First-principles data

CsRb2KI4 (space group Cmmm) | WC | highest zone-centre vibration of the computed cell 101.6 cm⁻¹ | energy of mixing from Rb3KI4 and Cs3KI4 in the Cmmm structure -1.057 meV/atom
BaInAu2Zn2 (space group C2/m) | MACE-MPA-0 (machine-learned potential) | highest zone-centre vibration of the computed cell 144.1 cm⁻¹
RuPt2Al3 (space group P4/mmm) | PET-MAD-S 1.6 (machine-learned potential) | highest zone-centre vibration of the computed cell 406.7 cm⁻¹
KNa2TlBr4 (space group P2/m) | PET-OMat-S+D3(BJ) (machine-learned potential) | highest zone-centre vibration of the computed cell 162.8 cm⁻¹
Ti2VSi2 (space group P4/mbm) | PET-OMat-S (machine-learned potential) | highest zone-centre vibration of the computed cell 478.5 cm⁻¹
Mn2Fe2N (space group P4/mmm) | MACE-MPA-0 (machine-learned potential) | highest zone-centre vibration of the computed cell 606.7 cm⁻¹ | energy of mixing from Mn4N and Fe4N in the Pm-3m structure 25.28 meV/atom
Zr3TiAg4In4 (space group P-43m) | DFT-r2SCAN | highest zone-centre vibration of the computed cell 202.3 cm⁻¹ | energy of mixing from ZrAgIn and TiAgIn in the F-43m structure 7.184 meV/atom
La2O2BrI (space group P4mm) | SevenNet-l3i5+D3(BJ) (machine-learned potential) | highest zone-centre vibration of the computed cell 511.0 cm⁻¹
In3Al2Sb5 (space group Cm) | DFT-PBEsol | highest zone-centre vibration of the computed cell 304.4 cm⁻¹
Cu2SO (space group Fmmm) | DFT-r2SCAN (remark: doubtful) | highest zone-centre vibration of the computed cell 451.8 cm⁻¹
ZnCdTe2 (space group Pmc2_1) | LDA+U | highest zone-centre vibration of the computed cell 187.9 cm⁻¹
ZrTiSe4 (space group P2/m) | r²SCAN+D3(BJ) | highest zone-centre vibration of the computed cell 288.1 cm⁻¹